Task: estimate the r2SCAN+D3(BJ)-ATM result for SrIn<sub>2</sub>S<sub>4</sub> (space group I422, no. 97).
Answer: hole mass (harmonic mean over directions) 0.904 m_e

Task: estimate the optPBE-vdW result for Ba<sub>2</sub>Al<sub>3</sub>Si (space group P-6m2, no. 187) (in the unit cell of Ba<sub>2</sub>Ga<sub>3</sub>Si).
Answer: theoretical band gap 0.00 eV

Task: estimate the DFT-PBEsol result for Cr<sub>2</sub>RuIr<sub>5</sub> (space group I4/mmm, no. 139).
Answer: Poisson's ratio (Hill average) 0.220, longitudinal speed of sound in a polycrystal 6.024 km/s, transverse speed of sound in a polycrystal 3.608 km/s and elastic Debye temperature 500.7 K

Q: What does DFT-PBEsol give for ZrAlB<sub>4</sub> (space group Pmma, no. 51) (2:2 superlattice)?
A: The volume is 9.3 Å³ per atom.

Q: What does MACE-MPA-0 (machine-learned potential) give for Sn<sub>6</sub>S<sub>2</sub>Se<sub>3</sub>Te (space group P2/m, no. 10)?
A: The volume is 27.6 Å³ per atom.

Q: What does DFT-PBEsol give for rock-salt SnTe (space group Fm-3m) (remark: doubtful: the k-mesh, or the interpolation on it, may be too coarse; without LO-TO splitting)?
A: The top optical phonon is 27 cm⁻¹.
Experimentally, it has a zone-centre TO phonon of 3.2 meV, or 25.8 cm⁻¹ (rock salt, 4 K).

Q: What does DFT (r2SCAN) give for Sn3Si2Ge4C3 (space group Cm)?
A: The density is 5.445 g/cm³, the mean distance to the nearest neighbour is 2.111 Å, the lattice constant a is 6.495 Å, the lattice constant b is 11.25 Å, the lattice constant c is 6.537 Å and the β of the conventional cell is 109.3 °.

Task: estimate the GFN1-xTB (tight binding) result for W<sub>3</sub>MoSe<sub>8</sub> (space group P-6m2, no. 187) (remark: doubtful: it relaxed to a cell whose proportions differ from the given one's by over 8%).
Answer: volume 19.0 Å³ per atom

Task: estimate the MVS result for HfSnO4 (space group P21/m).
Answer: theoretical smallest direct gap 3.829 eV

Task: estimate the r2SCAN+D3(BJ) result for BaPt2Zn3 (space group P6/mmm).
Answer: volume 19.2 Å³ per atom

Q: What does MACE-MPA-0 (machine-learned potential) give for CaIrCuSi2 (space group I-4m2) (remark: without LO-TO splitting)?
A: The top optical phonon is 343 cm⁻¹.

Task: estimate the Tersoff (force field) result for GeSi7 (space group Cm) (-2.4% biaxial strain in the (001) plane).
Answer: lowest optical phonon at the zone centre (negative if imaginary) 138.2 cm⁻¹

Task: estimate the vdW-DF-cx result for Zr<sub>2</sub>S<sub>3</sub>Se (space group Pm, no. 6).
Answer: hole mass (harmonic mean over directions) 0.658 m_e

Q: What does vdW-DF2 give for TaW<sub>2</sub>N<sub>3</sub> (space group P31m, no. 157)?
A: The density of states within about 0.4 eV of the Fermi level is 0.660 states/eV per atom.

Task: estimate the SevenNet-l3i5+D3(BJ) (machine-learned potential) result for Zn<sub>3</sub>Se<sub>2</sub>Te (space group Imm2, no. 44) (biaxial ε<sub>∥</sub> = +3%, (001) plane).
Answer: energy relative to the unstrained cell 6.332 meV/atom and mean in-plane stress, positive in tension 1.380 GPa

Q: What does vdW-DF2 give for Mg<sub>4</sub>ZnTe<sub>5</sub> (space group R3m, no. 160)?
A: The theoretical smallest direct gap is 1.198 eV.